First-principles data

DFT-HSE06 gives O vacancy with added N near the amorphous Al2O3/amorphous InGaZn4O7 interface (6.4 Å into the amorphous InGaZn4O7 from interface 1) (remark: one site in one model) a total spin magnetic moment (q = 0) of 1 Bohr magnetons, a minimum bond length at the N atom (N–Ga bond), charge state 0 of 1.984 Å, a partial charge of the nitrogen atom from intrinsic atomic orbitals, charge state 0 of -0.82 e and a Hirshfeld spin population of the most spin-polarized atom, N, charge state 0 of 0.68 Bohr magnetons.

DFT-HSE06 predicts that N substituting for Se in free-standing monolayer 2H-WSe2 (remark: such sites, shapes and spins missed their lab check) has a N_↑ − N_↓ (q = +1) of 0.0 Bohr magnetons, a nearest-neighbor N–W distance in charge state +1 of 1.97 Å, a Bader (QTAIM) charge of the N atom, q = +1 of -1.28 e, a N_↑ − N_↓ (q = 0) of 1 Bohr magnetons, a nearest-neighbor N–W distance in charge state 0 of 2.00 Å and a Bader (QTAIM) charge of the N atom, q = 0 of -1.28 e.

DFT-HSE06 gives an N dangling bond (backed by three Ga) with added H near the interface of Al2O3 on GaN(0001) (1.2 Å into the GaN from interface 2, the N face, (000-1), of GaN against Al2O3) (remark: one site in one model) a total spin magnetic moment (q = 0) of 0.00 Bohr magnetons.

DFT-HSE06 predicts that S adatom on free-standing monolayer h-BN (remark: such sites, shapes and spins missed their lab check) has a N_↑ − N_↓ (q = -1) of 1 Bohr magnetons, a nearest-neighbor S–B distance in charge state -1 of 2.02 Å and a Bader (QTAIM) charge of the S atom, q = -1 of -0.70 e.

DFT-HSE06 predicts that O vacancy with added N near the amorphous Al2O3/amorphous In3GaZn2O8 interface (0.4 Å into the amorphous In3GaZn2O8 from interface 1) (remark: one site in one model) has a total spin magnetic moment (q = +1) of 2 Bohr magnetons, a minimum bond length at the N atom (N–Zn bond), charge state +1 of 2.021 Å, a partial charge of the nitrogen atom from intrinsic atomic orbitals, charge state +1 of -0.50 e and a Hirshfeld spin population of the most spin-polarized atom, N, charge state +1 of 1.61 Bohr magnetons.

DFT-HSE06 gives silicon dangling bond with two Si neighbors and one O neighbor, near the interface of a Hf0.5Zr0.5O2/SiO2 bilayer on Si(001) (0.5 Å into the Si from interface 4, the lower (001) face of Si against SiO2) (remark: one site in one model) a total spin magnetic moment (q = -1) of 0.00 Bohr magnetons, a minimum bond length at the Si atom (Si–O bond), charge state -1 of 1.697 Å and a partial charge of the silicon atom from intrinsic atomic orbitals, charge state -1 of 0.20 e.

DFT-HSE06 gives interstitial H atom in the vicinity of the a-HfO2/a-In2O3 interface (6.8 Å into the amorphous In2O3 from interface 2, bonded to 1 O at charge +1, bonded to 2 In at charge -1) (remark: one site in one model) a total spin magnetic moment (q = 0) of 1 Bohr magnetons, a partial charge of the hydrogen atom from intrinsic atomic orbitals, charge state 0 of 0.07 e and a Hirshfeld spin population of the most spin-polarized atom, H, charge state 0 of 0.44 Bohr magnetons.

DFT-HSE06 predicts that interstitial hydrogen near the interfaces of SiO2 on the polar basal faces of 4H-SiC (0.6 Å into the amorphous SiO2 from interface 1, the Si face, (0001), of 4H-SiC against SiO2, bonded to 1 Si at charge +1, bonded to 1 Si at charge -1) (remark: one site in one model) has a total spin magnetic moment (q = +1) of 0.00 Bohr magnetons, a minimum bond length at the H atom (H–Si bond), charge state +1 of 1.476 Å and a partial charge of the hydrogen atom from intrinsic atomic orbitals, charge state +1 of -0.13 e.

DFT-HSE06 gives interstitial H near the interface of Si0.5Ge0.5 strained to Si(001) (8.1 Å into the Si0.5Ge0.5 from interface 1, bonded to 1 Ge + 1 Si at charge +1, bonded to 1 Si at charge -1) (remark: one site in one model) a total spin magnetic moment (q = +1) of 0.00 Bohr magnetons, a minimum bond length at the H atom (H–Si bond), charge state +1 of 1.561 Å and a partial charge of the hydrogen atom from intrinsic atomic orbitals, charge state +1 of -0.11 e.

DFT-HSE06 predicts that V_O near the a-SiO2/a-InGaZnO4 interface (0.3 Å into the amorphous SiO2 from interface 1, at a site bonded to 1 In + 1 Si + 1 Zn) (remark: one site in one model) has a total spin magnetic moment (q = 0) of 0.00 Bohr magnetons and a shortest Si-Zn distance across the vacancy in charge state 0 of 2.48 Å.

DFT-HSE06 predicts that an N dangling bond (backed by three Ga) with added H near the interface of Al2SiO5 on GaN(0001) (1.3 Å into the GaN from interface 2, the N face, (000-1), of GaN against Al2SiO5) (remark: one site in one model) has a total spin magnetic moment (q = 0) of 0.00 Bohr magnetons.

DFT-HSE06 predicts that a coplanar S vacancy pair on neighbouring sites in free-standing 1T-ZrS2 monolayer (remark: the spin is unsure; a carrier spreads over the cell; such sites, shapes and spins missed their lab check) has a N_↑ − N_↓ (q = +2) of 2 Bohr magnetons, a N_↑ − N_↓ (q = +1) of 3 Bohr magnetons and a N_↑ − N_↓ (q = 0) of 2 Bohr magnetons.

DFT-HSE06 gives a vacant oxygen site near the boundary between amorphous Al2O3 and the (-201) face of β-phase Ga2O3 (1.9 Å into the amorphous Al2O3 from interface 2, at a site bonded to 3 Al) (remark: one site in one model) a total spin magnetic moment (q = 0) of 0.00 Bohr magnetons and a d(Al–Al), shortest across the vacancy in the 0 charge state of 2.77 Å.

DFT-HSE06 predicts that C on S's site beside C on S's site in the same plane in free-standing monolayer 2H-MoS2 (remark: such sites, shapes and spins missed their lab check) has a N_↑ − N_↓ (q = +1) of 1 Bohr magnetons, a N_↑ − N_↓ (q = 0) of 0.0 Bohr magnetons, a N_↑ − N_↓ (q = -1) of 1 Bohr magnetons and a N_↑ − N_↓ (q = -2) of 2 Bohr magnetons.

DFT-HSE06 gives Sn_Ga with added H near the a-Al2O3/a-InGaZnO4 interface (2.5 Å into the amorphous InGaZnO4 from interface 1) (remark: one site in one model) a total spin magnetic moment (q = +2) of 0.00 Bohr magnetons.

DFT-HSE06 gives an N dangling bond (backed by three Ga) near the interface of Si3N4 on the polar faces of GaN (1.0 Å into the GaN from interface 2, the N face, (000-1), of GaN against Si3N4) (remark: one site in one model; the defect moves or rebonds away from this site) a total spin magnetic moment (q = -1) of 0.00 Bohr magnetons, a minimum bond length at the N atom (N–Si bond), charge state -1 of 1.862 Å and a partial charge of the nitrogen atom from intrinsic atomic orbitals, charge state -1 of -0.89 e.

DFT-HSE06 gives an O vacancy with added N near the interface of amorphous HfO2 on amorphous In3GaZn2O8 (0.5 Å into the amorphous In3GaZn2O8 from interface 2) (remark: one site in one model) a total spin magnetic moment (q = +1) of 0.00 Bohr magnetons, a minimum bond length at the N atom (N–O bond), charge state +1 of 1.483 Å and a partial charge of the nitrogen atom from intrinsic atomic orbitals, charge state +1 of -0.74 e.

rev-vdW-DF2 on r²SCAN+rVV10 geometries predicts that a single nitrogen atom on a perfect, unsupported hexagonal SiO2 double layer (where it lands) has a total magnetization of 3 Bohr magnetons.

DFT-HSE06 predicts that a Ge dangling bond (backed by two Si and one Ge) with added F near the interface of SiO2 on relaxed Si0.25Ge0.75(001) (1.4 Å into the Si0.25Ge0.75 from interface 1) (remark: one site in one model) has a total spin magnetic moment (q = 0) of 0.00 Bohr magnetons, a minimum bond length at the F atom (F–Ge bond), charge state 0 of 1.76 Å and a partial charge of the fluorine atom from intrinsic atomic orbitals, charge state 0 of -0.53 e.

DFT-HSE06 gives O vacancy with added H near the amorphous HfO2/amorphous Al2O3 interface (0.1 Å into the amorphous Al2O3 from interface 1) (remark: one site in one model) a total spin magnetic moment (q = +1) of 0.00 Bohr magnetons, a minimum bond length at the H atom (H–Hf bond), charge state +1 of 1.897 Å and a partial charge of the hydrogen atom from intrinsic atomic orbitals, charge state +1 of -0.33 e.

DFT-HSE06 predicts that Na substituting for W in free-standing monolayer 2H-WS2 (remark: the spin is unsure; such sites, shapes and spins missed their lab check) has a N_↑ − N_↓ (q = -1) of 2 Bohr magnetons.

DFT-HSE06 gives a N3≡Ga• dangling bond near the SiO2/Al0.25Ga0.75N polar-face interfaces (0.6 Å into the Al0.25Ga0.75N from interface 1, the metal face, (0001), of Al0.25Ga0.75N against SiO2) (remark: one site in one model) a total spin magnetic moment (q = 0) of 1 Bohr magnetons, a minimum bond length at the Ga atom (Ga–N bond), charge state 0 of 1.987 Å, a partial charge of the gallium atom from intrinsic atomic orbitals, charge state 0 of 0.61 e and a Hirshfeld spin population of the most spin-polarized atom, Ga, charge state 0 of 0.52 Bohr magnetons.

DFT-HSE06 gives an O vacancy near the interface of amorphous HfO2 on amorphous InGa3Zn2O8 (5.8 Å into the amorphous HfO2 from interface 1, at a site bonded to 4 Hf) (remark: one site in one model) a total spin magnetic moment (q = +2) of 0.00 Bohr magnetons and a d(Hf–Hf), shortest across the vacancy in the +2 charge state of 3.88 Å.

DFT-HSE06 predicts that interstitial H near SiO2 on Si-strained Si0.5Ge0.5(001) (2.1 Å into the Si0.5Ge0.5 from interface 1, bonded to 2 Si at charge +1, bonded to 1 Si at charge -1) (remark: one site in one model) has a total spin magnetic moment (q = 0) of 1 Bohr magnetons, a minimum bond length at the H atom (H–Si bond), charge state 0 of 1.488 Å, a partial charge of the hydrogen atom from intrinsic atomic orbitals, charge state 0 of -0.14 e and a Hirshfeld spin population of the most spin-polarized atom, Si, charge state 0 of 0.51 Bohr magnetons.

DFT-HSE06 predicts that complex of one oxygen vacancy and 2 hydrogen atoms near the a-HfO2/a-InGaZn4O7 interface (1.8 Å into the amorphous InGaZn4O7 from interface 1) (remark: one site in one model) has a total spin magnetic moment (q = 0) of 0.00 Bohr magnetons.

DFT-HSE06 predicts that a Si dangling bond (backed by two Si and one O) with added NH2 near the interface of HfO2/SiO2 on Si(001) (0.6 Å into the Si from interface 1, the upper (001) face of Si against SiO2) (remark: one site in one model) has a total spin magnetic moment (q = 0) of 0.00 Bohr magnetons.

DFT-HSE06 gives Au_ad on free-standing ML SnO (remark: such sites, shapes and spins missed their lab check) a N_↑ − N_↓ (q = -1) of 0.0 Bohr magnetons, a nearest-neighbor Au–Sn distance in charge state -1 of 2.69 Å, an Au atom height h relative to the outer atomic plane of the sheet at charge -1 of 1.67 Å, a Bader (QTAIM) charge of the Au atom, q = -1 of -0.63 e, a N_↑ − N_↓ (q = -2) of 1 Bohr magnetons and a nearest-neighbor Au–Sn distance in charge state -2 of 2.73 Å.

RPBE-D3(0) on r²SCAN+rVV10 geometries gives one Cl atom on free-standing graphene with a single C vacancy (where it lands) a total magnetization of 0.02 Bohr magnetons.

DFT-HSE06 gives Fe substituting for Se in free-standing monolayer 2H-MoSe2 (remark: such sites, shapes and spins missed their lab check) a N_↑ − N_↓ (q = +1) of 3 Bohr magnetons, a nearest-neighbor Fe–Mo distance in charge state +1 of 2.62 Å, a Bader (QTAIM) charge of the Fe atom, q = +1 of 0.44 e, a nearest-neighbor Fe–Mo distance in charge state 0 of 2.60 Å, a Bader (QTAIM) charge of the Fe atom, q = 0 of 0.44 e and a N_↑ − N_↓ (q = -1) of 5 Bohr magnetons.

DFT-HSE06 gives hydrogen at an interstitial site near the junction of monoclinic-phase HfO2(001) and amorphous SiO2 (1.5 Å into the amorphous SiO2 from interface 1, bonded to 1 O at charge +1, bonded to 1 Si at charge -1) (remark: one site in one model; the H stays a proton, with its electrons on the stack's own atoms) a total spin magnetic moment (q = 0) of 1 Bohr magnetons, a minimum bond length at the H atom (H–O bond), charge state 0 of 0.962 Å, a partial charge of the hydrogen atom from intrinsic atomic orbitals, charge state 0 of 0.44 e and a Hirshfeld spin population of the most spin-polarized atom, Hf, charge state 0 of 0.33 Bohr magnetons.

DFT-HSE06 gives V_S defect in a suspended 1T-HfS2 monolayer (remark: the spin is unsure; a carrier spreads over the cell; such sites, shapes and spins missed their lab check) a N_↑ − N_↓ (q = 0) of 0.0 Bohr magnetons.

DFT-HSE06 gives a vacancy of Sn in free-standing monolayer SnS (puckered) (remark: such sites, shapes and spins missed their lab check) a N_↑ − N_↓ (q = +2) of 0.0 Bohr magnetons, a N_↑ − N_↓ (q = +1) of 1 Bohr magnetons, a N_↑ − N_↓ (q = 0) of 0.0 Bohr magnetons, a N_↑ − N_↓ (q = -1) of 1 Bohr magnetons and a N_↑ − N_↓ (q = -2) of 0.0 Bohr magnetons.